Simulation summary

Task: estimate the PBEsol with the coupling to phonons result for Ga₂InLi (P4/mmm, No. 123).
Answer: Sommerfeld constant γ 6.14 mJ/(mol K²)

Task: estimate the r2SCAN result for C₃Ga₂N₆ (10-10) (R-3c, No. 167).
Answer: specific surface energy 0.48 J m-2